Simulation summary

formula	space group	system	functional	remark	result
product complex of the gas-phase ligand exchange SnCl2 + Al(N(CH3)2)3 → Sn(N(CH3)2)Cl + Al(N(CH3)2)2Cl	-	multiplicity = 1	ωB97X-D3(BJ)	-	length of the Sn–Cl bond that is cleaved in the reaction 4.57 angstrom; Mayer bond order of the Sn–Cl bond broken in the reaction 0.00; length of the Al–N bond that is cleaved in the reaction 1.94 angstrom; Mayer bond order of the Al–N bond broken in the reaction 0.69; separation of the tin and nitrogen atoms between which the reaction forms a bond 2.24 angstrom; MBO of the Sn–N bond that forms in the reaction 0.48
O vacancy near the interface of a-Al2O3 on ML MoS2	-	within a-Al2O3, 3.7 Å beyond interface 1, first shell of 3 Al	r2SCAN+rVV10	one site in one model; one charge is only metastable; not converged with the cell's size; the same calculation in HSE06 missed its lab check	thermodynamic charge transition level ε(+1/0) relative to the valence band maximum of monolayer MoS2 2.20 eV
ZrF4 + SiCl3 → ZrF3 + SiCl3F (abstraction, gas phase)	-	-	ωB97M-V//ωB97X-D3(BJ)	-	Eckart tunnelling correction κ for the highest-energy TS at 100 °C 1; Eckart tunnelling correction κ for the highest-energy TS at 200 °C 1; Eckart tunnelling correction κ for the highest-energy TS at 300 °C 1; Eckart tunnelling correction κ for the highest-energy TS at 400 °C 1
orthorhombic Sb2Se3	-	Y incorporated on the Sb sublattice, Wyckoff 4c, CN = 6 (Se), d_avg = 2.95 Å	DD-RSH-CAM	the carriers may be the host's own; a charge may not be stable	(0/-2) transition level below the conduction band 0.05 eV
GaAs	F-43m	in shear on (111) along [1-10], other stresses relaxed	r²SCAN	-	interatomic distance of the most elongated Ga-As neighbor pair at 0% applied shear strain 2.455 angstrom; interatomic distance of the most elongated Ga-As neighbor pair at 1.4% applied shear strain 2.455 angstrom; interatomic distance of the most elongated Ga-As neighbor pair at 3.5% applied shear strain 2.457 angstrom; interatomic distance of the most elongated Ga-As neighbor pair at 7% applied shear strain 2.461 angstrom; interatomic distance of the most elongated Ga-As neighbor pair at 10.5% applied shear strain 2.467 angstrom; interatomic distance of the most elongated Ga-As neighbor pair at 14% applied shear strain 2.477 angstrom
SiH3SiH2 adsorbed on the CO-precovered Si-terminated Mo3Si(110) surface (3.0 CO/nm²)	-	surface cell area 1.35 nm²	rev-vdW-DF2	this method missed its lab check on clean surfaces; an adsorbate has partly split	reaction energy of formation from gaseous SiH4 and gaseous H2 -1.91 eV; shift in adsorption energy vs. the clean surface (positive if weaker) 0.02 eV
the reaction Hf(N(CH3)2)2(NH3)(Cp)* → Hf(N(CH3)2)2(Cp)* + NH3* on Hf/N-terminated HfN(100)	-	-	harmonic transition-state theory on r2SCAN+rVV10//rev-vdW-DF2	the same calculation in rev-vdW-DF2 missed its lab check on barriers	log10 k_f(200 °C) in s⁻¹ 10.9; log10 k_f(300 °C) in s⁻¹ 11.6; log10 k_f(400 °C) in s⁻¹ 12.0; common logarithm of the rate constant of the back reaction in s⁻¹ per site, at 300 °C and unit coverages 3.4
(0001)-oriented α-Al2O3 with a hydroxylated surface (15.3 bridging OH sites/nm²)	-	band of the bend of OH bonded to two Al (the 3rd highest in wavenumber of 3 such; 4 modes per cell) at the reacting site after the step O-H* + O-MoF5* → (O)2MoF4* + HF (earlier: MoF6 binds at O-H and loses F as HF), cell area 1.4 nm²	PBEsol	such values missed their lab check in r2SCAN+rVV10; the product may have lower forms	intensity-weighted ⟨ν̃_harm⟩ 802 cm^-1
α-quartz SiO2(10-10) with 7.6 vicinal silanols per nm²	-	surface O atom (bonded to Si, and to O of the adsorbate; 2.2 Å below the adsorbate-free surface's top heavy atom) beside adsorbed atomic O, coverage 0.76 per nm²	r2SCAN on r2SCAN+rVV10 geometries	at best metastable, as a reacted form is lower; a bond of the surface opens	atoms-in-molecules (AIM) charge on O in the ground state -0.82 e
ZnGaInO4	-	O knock-on, layered, Ga/Zn-ordered structure, axes b < a < c, bonded to 3 In and 1 Zn, 182-atom cell at 0 K, kicked about 3° off [010], 43° from pointing at a bonded neighbour, on a line that passes 0.2 Å from the O atom 3.3 Å ahead, one trajectory after a recoil of 14.3 eV	r2SCAN molecular dynamics	may be off, as a trajectory didn't conserve energy well; may depend on the k-points and the cell's size	potential energy increase ΔU with respect to the ideal lattice after 2.57 fs 0.60 eV; potential energy increase ΔU with respect to the ideal lattice after 4.29 fs 1.67 eV; potential energy increase ΔU with respect to the ideal lattice after 6.02 fs 3.15 eV; potential energy increase ΔU with respect to the ideal lattice after 8.77 fs 4.94 eV; potential energy increase ΔU with respect to the ideal lattice after 12.86 fs 5.02 eV; potential energy increase ΔU with respect to the ideal lattice after 18.41 fs 6.21 eV
wurtzite AlN	P63mc	Y on Al's site next to Zr on Al's site, charge -1, spin 1, about Cs symmetry, nucleus: Zr with 5 N at 2.10 to 2.79 Å, part of the defect and with the most spin	DD-PBE0 on HSE06 geometries	not checked against measurements; sensitive to the k-mesh	quadrupolar coupling constant of ⁹¹Zr -30.8 MHz
first intermediate in the aqueous cleavage of the Ge-O bond of Ge(GeH3)(OH)2-OGeH3 (a cluster model of germanium's native oxide) by H2O2 (keeping its O-O bond)	-	3 further explicit waters, etchant at 1 mol/L, associative path; at this point: adduct	ωB97M-V/SMD//B3LYP-D4	-	Wiberg bond index of the Ge–O bond to the leaving group 0.68; partial charge on the central Ge from IAO population analysis 1.32 e; charge of the departing O atom in the intrinsic atomic orbital basis -0.91 e
bare tetragonal SrTiO3(001), SrO-ended	-	ordered monolayer of the phosphonic acid C10H6F17O3P (R-PO(OH)2 → RPO3H* + H*, R = 1H,1H,2H,2H-perfluorodecyl, H* on a surface anion), 3.3 molecules per square nanometre, with 1 in the computational cell	rev-vdW-DF2	not checked against measurements; protons moved, so the layer isn't quite the equation's product; includes a rearrangement of the surface	grafting energy per molecule from the vapour onto the ungrafted surface (favourable when negative) -3.65 eV; monolayer formation energy per unit area from the uncoated surface and the gas (negative if favourable) -12.0 eV/nm²
o-HfO2	Pca2_1, no. 29	Zr–Si defect pair (Zr_Hf–Si_Hf), charge -1, spin 1/2, about C1 symmetry, nucleus: O with 1 Si at 1.69 Å, 1 Hf at 2.08 Å and 1 Zr at 2.26 Å, 1.69 Å from the atom with the most spin	r2SCAN on HSE06 geometries	the electron may be partly the host's own	e²qQ/h for ¹⁷O -3.45 MHz; Voronoi spin population of the atom 0.036 electrons
neutral aqueous hydrolysis of Sn(OH)3–OSn(OH)3 (a cluster mimicking SnO2) at the Sn–O bond	-	neat H₂O, hydrolytic route, 3 added explicit H₂O	ωB97M-V/C-PCM//B3LYP-D4	this method missed its lab check; the change with temperature is unreliable; the metal has fewer neighbors than in many solids, so may react far more easily than its film; the metal may hold too few waters; ωB97M-V's barriers on metals are below measured ones; forms with a further bridge, which can be much lower, were left out	decadic logarithm of the Eyring–Polanyi rate per bond in s⁻¹ at 80 °C in neat water 5.6; decadic logarithm of the Eyring–Polanyi rate per bond in s⁻¹ at 160 °C in neat water 6.8
the reaction AlH3(N(CH3)3)* → AlH2(N(CH3)3)* + H* on Al-terminated γ-TiAl(110) precovered with 7.3 Br per nm²	-	1.37 nm² cell	rev-vdW-DF2	the layer has a lower arrangement that the search missed; the surface itself rearranges; counts from the reactant's rearranged layer; the top may be too high, as its layer is in a higher form than the reactant's; may include a further rebuilding of the surface	d_TS(Al-H), breaking bond 2.17 angstrom; absolute value of the transition-state imaginary frequency, frozen slab 357 cm^-1; Bader charge on the adsorbate in the transition state (net) -0.08 e; change in forward activation energy on including zero-point energy -0.06 eV